First-principles data

* La2Pd4Al5 (space group Fmmm): DFT-r2SCAN nearest-neighbour bond length d(Pd–Al) 2.52 angstrom, nearest-neighbour bond length d(La–Pd) 3.16 angstrom
* V2MoSe4S2 (space group P3m1): r2SCAN+rVV10 nearest-neighbour bond length d(Mo–S) 2.43 angstrom, nearest-neighbour bond length d(V–Se) 2.47 angstrom
* Ba3SeF3 (space group R-3): r2SCAN+rVV10 nearest-neighbour bond length d(Ba–F) 2.64 angstrom, nearest-neighbour bond length d(Ba–Se) 3.25 angstrom
* Mg2NiIr (space group P4/mmm): DFT-r2SCAN nearest-neighbour bond length d(Mg–Ir) 2.65 angstrom, nearest-neighbour bond length d(Mg–Ni) 2.65 angstrom
* Ca4Mg2Zn3 (space group C2/m): DFT-r2SCAN nearest-neighbour bond length d(Mg–Zn) 2.75 angstrom, nearest-neighbour bond length d(Ca–Zn) 3.11 angstrom
* Ac4FeOS6 (space group Cm): DFT-r2SCAN nearest-neighbour bond length d(Fe–S) 2.20 angstrom, nearest-neighbour bond length d(Ac–O) 2.45 angstrom, nearest-neighbour bond length d(Ac–S) 2.95 angstrom
* Bi2ZnNiO6 (space group P21/c): r2SCAN+U nearest-neighbour bond length d(Ni–O) 2.05 angstrom, nearest-neighbour bond length d(Zn–O) 2.08 angstrom, nearest-neighbour bond length d(Bi–O) 2.17 angstrom
* PaIrPd2 (space group P4/mmm): DFT-r2SCAN nearest-neighbour bond length d(Pa–Ir) 2.84 angstrom, distance between nearest palladium atoms 2.84 angstrom